First-principles data

The band of the rock of CH3 bonded to N (the 3rd highest in wavenumber of 3 such; 2 modes per cell) at the reacting site after the step SiMe3(NMe2) → SiMe3* + NMe2* on p(2×2) asymmetric-dimer phase of bare Si(100) (1.2 nm² supercell) was studied in r2SCAN+rVV10 (remark: the product may have lower forms), where its harmonic wavenumber of the band's lowest mode equals 1075 cm-1 and its harmonic wavenumber of the band's highest mode equals 1107 cm-1. Within r2SCAN+rVV10, the band of the bend of OH bonded to Si (mixed with the Si-O stretch of OH bonded to Si; the lower in wavenumber of 2 such; 3 modes per cell) at the reacting site before the step O-H* + Si(nPr)Cl3 → O-Si(nPr)Cl2* + HCl on hydroxylated (101) face of α-cristobalite SiO₂ with 4.9 OH nm⁻² present as single silanols (1.6 nm² supercell) (remark: such values missed their lab check in r2SCAN+rVV10) is found to have a harmonic wavenumber of the band's lowest mode of 901 cm-1, a harmonic wavenumber of the band's highest mode of 915 cm-1, a harmonic wavenumber (as seen by a field normal to the surface) of 915 cm-1 and a harmonic wavenumber (as seen by a field parallel to the surface) of 909 cm-1.